We ran RPBE on CoSi2 (cobalt disilicide) [#225] (cubic fluorite, shear plane (001), shear direction [100], all other σij = 0) and found that its τ_true(γ = 1.4%) is 1.20 GPa, its τ_true(γ = 3.5%) is 2.88 GPa and its τ_true(γ = 7%) is 4.92 GPa. We ran r2SCAN meta-GGA on Pt (platinum) [#225] (fully relaxed (110)[001] shear deformation) (remark: a lower, probably false magnetic state was set aside; sensitive to the electronic smearing; past the first instability in r2SCAN) and found that its τ_true(γ = 7%) is 3.38 GPa, its τ_true(γ = 10.5%) is 4.49 GPa, its τ_true(γ = 12.2%) is 4.88 GPa, its τ_true(γ = 13.1%) is 5.01 GPa, its τ_true(γ = 14%) is 5.06 GPa and its τ_true(γ = 15.8%) is 4.93 GPa. We ran r2SCAN meta-GGA on Ge (germanium) [#227] ((111)[11-2] shear with a fixed superimposed hydrostatic pressure of 4 GPa, other stresses relaxed to their hydrostatic values, stress and strain in excess of the hydrostatic preload) and found that its τ_true(γ = 21%) is 5.88 GPa, its τ_true(γ = 24.5%) is 6.01 GPa, its τ_true(γ = 28%) is 5.92 GPa, its τ_true(γ = 31.5%) is 5.89 GPa and its τ_true(γ = 35%) is 5.71 GPa. We ran DFT (PBEsol) on CdTe (cadmium telluride) [#216] (fully relaxed (111)[11-2] shear deformation) and found that its τ_true(γ = 42%) is 1.82 GPa, its τ_true(γ = 43.9%) is 1.83 GPa, its τ_true(γ = 45.5%) is 1.82 GPa and its τ_true(γ = 49%) is 1.76 GPa. We ran r2SCAN meta-GGA on Au (gold) [#225] (fully relaxed (111)[-1-12] shear deformation) (remark: past the first instability in r2SCAN) and found that its τ_true(γ = 10.5%) is 1.55 GPa, its τ_true(γ = 12.2%) is 1.64 GPa, its τ_true(γ = 14%) is 1.69 GPa, its τ_true(γ = 15.7%) is 1.70 GPa, its τ_true(γ = 17.5%) is 1.68 GPa and its τ_true(γ = 21%) is 1.52 GPa. When AlN (aluminum nitride) [#186] (hexagonal wurtzite, (0001)[1-100] shear superimposed on a constant hydrostatic tensile preload of 2 GPa, other stresses relaxed, stress and strain zeroed after preloading) is calculated with RPBE, the τ_true(γ = 21%) is 17.7 GPa, the τ_true(γ = 24.5%) is 19.0 GPa, the τ_true(γ = 28%) is 19.8 GPa, the τ_true(γ = 29.9%) is 19.9 GPa, the τ_true(γ = 31.5%) is 19.9 GPa and the τ_true(γ = 33.2%) is 19.4 GPa. When TiSi2 (titanium disilicide) [#70] (C54, lattice parameters b < a < c, pure shear stress on (001) in the [010] direction) is calculated with RPBE, the τ_true(γ = 1.4%) is 1.50 GPa, the τ_true(γ = 3.5%) is 3.70 GPa, the τ_true(γ = 7%) is 7.19 GPa, the τ_true(γ = 10.5%) is 10.5 GPa, the τ_true(γ = 14%) is 13.7 GPa and the τ_true(γ = 17.5%) is 16.4 GPa. We ran r2SCAN meta-GGA on TiN [Fm-3m] (under a constant hydrostatic tension of 2 GPa, in shear on (110) along [1-10], other stresses relaxed, stress and strain counted from the hydrostatic state) and found that its τ_true(γ = 1.4%) is 3.36 GPa, its τ_true(γ = 3.5%) is 8.15 GPa, its τ_true(γ = 7%) is 15.5 GPa and its τ_true(γ = 10.5%) is 22.1 GPa. We ran DFT (PBEsol) on Al3Sc (scandium trialuminide) [#221] (L12 structure, in shear on (111) along [11-2], other stresses relaxed) and found that its τ_true(γ = 14%) is 6.27 GPa, its τ_true(γ = 17.5%) is 6.57 GPa, its τ_true(γ = 19.9%) is 6.72 GPa, its τ_true(γ = 21%) is 6.71 GPa, its τ_true(γ = 22.8%) is 6.49 GPa and its τ_true(γ = 24.5%) is 5.93 GPa. We ran r2SCAN meta-GGA on Ir [Fm-3m] (under a constant hydrostatic pressure of 4 GPa, in shear on (111) along [11-2], other stresses relaxed, stress and strain counted from the hydrostatic state) and found that its τ_true(γ = 1.4%) is 3.04 GPa, its τ_true(γ = 3.5%) is 7.43 GPa, its τ_true(γ = 7%) is 13.8 GPa and its τ_true(γ = 10.5%) is 18.6 GPa. When WSi2 (tungsten disilicide) [#139] (C11b structure, (110)[1-11] shear at a constant hydrostatic pressure of 8 GPa, other stress components relaxed, stress and strain relative to the hydrostatic state) is calculated with RPBE, the τ_true(γ = 21%) is 28.6 GPa, the τ_true(γ = 24.5%) is 29.3 GPa and the τ_true(γ = 28%) is 28.5 GPa. When NiAl (nickel monoaluminide) [#221] (fully relaxed (123)[11-1] shear deformation) is calculated with RPBE, the τ_true(γ = 1.4%) is 0.64 GPa, the τ_true(γ = 3.5%) is 1.67 GPa, the τ_true(γ = 7%) is 3.48 GPa, the τ_true(γ = 10.5%) is 5.26 GPa, the τ_true(γ = 14%) is 6.80 GPa and the τ_true(γ = 17.5%) is 8.08 GPa. We ran r2SCAN meta-GGA on an ordered alloy with Sb on 1 of 4 As sites in GaAs (gallium arsenide) [#216] (neutral Ga4As3Sb supercell, space group P-43m, (111)[11-2] shear, all other stress components relaxed) and found that its τ_true(γ = 1.4%) is 0.50 GPa, its τ_true(γ = 3.5%) is 1.19 GPa, its τ_true(γ = 7%) is 2.25 GPa, its τ_true(γ = 10.5%) is 3.15 GPa, its τ_true(γ = 14%) is 3.89 GPa and its τ_true(γ = 17.5%) is 4.46 GPa. We ran DFT (PBEsol) on CeO2 (ceria) [#225] (cubic fluorite, shear plane (001), shear direction [110], all other σij = 0) and found that its τ_true(γ = 21%) is 10.1 GPa. We ran DFT (PBEsol) on Si (silicon) [#227] (fully relaxed (111)[11-2] shear deformation) and found that its τ_true(γ = 1.4%) is 0.74 GPa, its τ_true(γ = 3.5%) is 1.78 GPa, its τ_true(γ = 7%) is 3.31 GPa, its τ_true(γ = 10.5%) is 4.50 GPa, its τ_true(γ = 14%) is 5.33 GPa and its τ_true(γ = 17.5%) is 5.98 GPa. When an ordered alloy with Ga on 1 of 16 C sites in C (carbon) [#227] (neutral C15Ga supercell, space group F-43m, (111)[11-2] shear, all other stress components relaxed) is calculated with r2SCAN meta-GGA, the τ_true(γ = 21%) is 52.1 GPa, the τ_true(γ = 22.8%) is 53.3 GPa, the τ_true(γ = 23.6%) is 53.1 GPa and the τ_true(γ = 24.1%) is 49.8 GPa. When GaN (gallium nitride) [#186] (wurtzite-type, sheared along [-12-10] on (10-10) with the remaining stresses relaxed to zero) is calculated with r2SCAN meta-GGA, the τ_true(γ = 1.4%) is 1.56 GPa, the τ_true(γ = 3.5%) is 3.95 GPa, the τ_true(γ = 7%) is 7.82 GPa, the τ_true(γ = 10.5%) is 11.3 GPa, the τ_true(γ = 14%) is 14.4 GPa and the τ_true(γ = 17.5%) is 17.0 GPa. When Ti [P63/mmc] (in shear on (0001) along [2-1-10], other stresses relaxed) is calculated with r2SCAN meta-GGA (remark: in r2SCAN the structure is unstable, or nearly so, even before it's strained; sensitive to the electronic smearing), the τ_true(γ = 1.4%) is 0.74 GPa, the τ_true(γ = 3.5%) is 1.82 GPa, the τ_true(γ = 7%) is 3.49 GPa, the τ_true(γ = 10.5%) is 4.82 GPa, the τ_true(γ = 14%) is 5.73 GPa and the τ_true(γ = 17.5%) is 6.21 GPa. When Mo [Im-3m] (in shear on (110) along [001], other stresses relaxed) is calculated with RPBE, the τ_true(γ = 21%) is 17.1 GPa, the τ_true(γ = 24.5%) is 18.8 GPa, the τ_true(γ = 28%) is 20.1 GPa, the τ_true(γ = 31.5%) is 20.6 GPa and the τ_true(γ = 35%) is 19.8 GPa. When TaN (tantalum nitride) [#187] (structure type WC, shear plane (10-10), shear direction [0001], other σij = 0) is calculated with RPBE, the τ_true(γ = 15%) is 23.4 GPa and the τ_true(γ = 17.5%) is 22.7 GPa. When Cu (copper) [#225] (constant hydrostatic P = −2 GPa, (111)[11-2] shear, other σij relaxed, stress and strain referenced to the state under P alone) is calculated with RPBE, the τ_true(γ = 15.8%) is 1.85 GPa, the τ_true(γ = 17.5%) is 1.78 GPa and the τ_true(γ = 21%) is 1.51 GPa. We ran DFT (PBEsol) on BAs (boron arsenide) [#216] (fully relaxed (111)[-1-12] shear deformation) and found that its τ_true(γ = 21%) is 25.6 GPa, its τ_true(γ = 24.5%) is 27.7 GPa and its τ_true(γ = 28%) is 27.1 GPa. We ran DFT (PBEsol) on ZnO (zinc oxide) [#186] (wurtzite-type, sheared along [1-100] on (0001) with the remaining stresses relaxed to zero) and found that its τ_true(γ = 35.9%) is 7.86 GPa, its τ_true(γ = 36.8%) is 7.62 GPa and its τ_true(γ = 38.5%) is 6.75 GPa. We ran r2SCAN meta-GGA on Al (aluminum) [#225] (fully relaxed (111)[11-2] shear deformation) and found that its τ_true(γ = 1.4%) is 0.56 GPa, its τ_true(γ = 3.5%) is 1.37 GPa, its τ_true(γ = 7%) is 2.60 GPa, its τ_true(γ = 10.5%) is 3.37 GPa and its τ_true(γ = 14%) is 3.84 GPa.